When YNi2Zn3 (space group P6/mmm) is calculated with DFT (PBEsol), the density is 7.54 g/cm³, the energy above competing phases is -15 meV/atom and the states at Fermi level is 0.60 per eV per atom.
When La3Pd4H12 (space group Im-3m) is calculated with DFT (r2SCAN), the density is 6.59 g/cm³, the energy above competing phases is 47 meV/atom, the cohesive energy is 3.46 eV/atom and the states at Fermi level is 0.19 per eV per atom.
We ran r²SCAN+rVV10 on TlBaCaY(C2O4)4·8H2O (space group C2, no. 5) and found that its density is 2.76 g/cm³, its energy above competing phases is 44 meV/atom and its cohesive energy is 4.93 eV/atom.
When IrRuLaSi2 (space group I-4m2, no. 119) is calculated with DFT (r2SCAN), the density is 9.13 g/cm³, the energy above competing phases is -21 meV/atom, the cohesive energy is 6.40 eV/atom and the states at Fermi level is 0.45 per eV per atom.
We ran DFT (r2SCAN) on Ca4Ba3H12Br2 (space group P-6, no. 174) and found that its density is 3.58 g/cm³, its energy above competing phases is 78 meV/atom and its cohesive energy is 3.03 eV/atom.
We ran DFT (r2SCAN) on CoTe (space group P-3m1) and found that its density is 6.26 g/cm³, its energy above competing phases is 149 meV/atom, its cohesive energy is 3.47 eV/atom and its states at Fermi level is 0.53 per eV per atom. In experiments on CoTe (B8, P63/mmc), the density is 8.77 g/cm³.
We ran DFT (r2SCAN) on BiAlB2O6 (space group R-3, no. 148) and found that its density is 5.77 g/cm³, its energy above competing phases is 1 meV/atom and its cohesive energy is 5.99 eV/atom.
When MoW3Ta3LaS14 (space group P63/m, no. 176) is calculated with r²SCAN+rVV10, the density is 6.57 g/cm³ and the cohesive energy is 5.90 eV/atom.
When MgLu2O4 (space group Fd-3m, no. 227) is calculated with DFT (r2SCAN), the density is 7.70 g/cm³, the energy above competing phases is 135 meV/atom and the cohesive energy is 6.58 eV/atom.
When Ta4Al4NdCa7O24 (space group P1, no. 1) is calculated with r²SCAN+U, the density is 6.09 g/cm³ and the energy above competing phases is 33 meV/atom.
When Al2Rh (space group I4/mmm, no. 139) is calculated with DFT (PBEsol), the density is 6.24 g/cm³, the energy above competing phases is 38 meV/atom and the states at Fermi level is 0.28 per eV per atom.
We ran r²SCAN+rVV10 on SnGaS3Cl (space group R-3, no. 148) and found that its density is 3.51 g/cm³, its energy above competing phases is 81 meV/atom and its cohesive energy is 3.54 eV/atom.
When Y5Hf3N8 (space group P4/mmm) is calculated with DFT (r2SCAN), the density is 8.52 g/cm³, the cohesive energy is 6.78 eV/atom and the states at Fermi level is 0.186 per eV per atom.
We ran r²SCAN+rVV10 on AlCdAg2CsS4 (space group P2/c, no. 13) and found that its density is 3.85 g/cm³, its energy above competing phases is 77 meV/atom and its cohesive energy is 3.55 eV/atom.
We ran DFT (r2SCAN) on Ti2ZnN3 (space group R3m, no. 160) and found that its density is 5.50 g/cm³, its energy above competing phases is 64 meV/atom, its cohesive energy is 5.49 eV/atom and its states at Fermi level is 0.31 per eV per atom.
When Zn9Mg34Nd3Ca9Li3 (space group R3m, no. 160) is calculated with DFT (r2SCAN), the density is 2.71 g/cm³, the energy above competing phases is 33 meV/atom and the states at Fermi level is 0.48 per eV per atom.
We ran r²SCAN+rVV10 on TaSi2N4 (space group P-6m2, no. 187) and found that its density is 6.19 g/cm³, its cohesive energy is 6.54 eV/atom and its states at Fermi level is 0.189 per eV per atom.
We ran r²SCAN+rVV10 on Al2BeLi2Cs2As4 (space group Ibam, no. 72) and found that its density is 4.02 g/cm³ and its cohesive energy is 3.23 eV/atom.
When triclinic FeVO4 (space group P-1) is calculated with r²SCAN+U, the density is 3.64 g/cm³ and the energy above competing phases is 0 meV/atom. Experiment gives it a density of 3.6 g/cm³.
When Ga15MnY16O48 (space group P1, no. 1) is calculated with r²SCANh, the density is 6.19 g/cm³ and the energy above competing phases is 65 meV/atom.
When CrTb8Te13Cl (space group Cmc21, no. 36) is calculated with DFT (r2SCAN), the density is 7.55 g/cm³, the energy above competing phases is 31 meV/atom and the states at Fermi level is 0.03 per eV per atom.
We ran DFT (PBEsol) on Co2WNbBC (space group Pmc21, no. 26) and found that its density is 11.51 g/cm³, its energy above competing phases is 65 meV/atom and its states at Fermi level is 0.20 per eV per atom.
When gallium tantalate (space group Pbcn, no. 60) is calculated with DFT (r2SCAN), the density is 8.26 g/cm³, the energy above competing phases is 18 meV/atom and the cohesive energy is 6.36 eV/atom.
We ran DFT (r2SCAN) on PdSbO4 (space group Cmmm) and found that its density is 6.98 g/cm³, its energy above competing phases is 34 meV/atom, its cohesive energy is 4.02 eV/atom and its states at Fermi level is 0.19 per eV per atom.